Calculated properties

Formula, Case, Functional, Remark, "Infrared intensity (per cell, summed over both in-plane directions) [km/mol]"
amorphous SiO2 with 4.1 OH per nm², "band of the rock of CH3 bonded to C (mixed with the twist of CH2 bonded to C and Si; wag of CH2 bonded to C and Si; the higher in wavenumber of 2 such; one mode per cell) at the reacting site before the step O-H* + O-Si(nPr)Cl2* → (O)2Si(nPr)Cl* + HCl (earlier: Si(nPr)Cl3 binds at O-H and loses Cl as HCl), 1.5 nm² cell", PBEsol, "not checked against measurements; one small patch, and a learned potential made the glass; rough, from few k-points", 3.7